- O interstitial at SiO2/4H-SiC interfaces on the two polar faces, 0.7 Å into the amorphous SiO2 from interface 1, the Si face, (0001), of 4H-SiC against SiO2, bonded to 1 C + 1 Si at charge +2, bonded to 1 Si at charge -2: HSE06 (remark: one site in one model; this method missed its lab check) isotropic C-13 HFC of the atom with the most spin, q = -1 96.1 MHz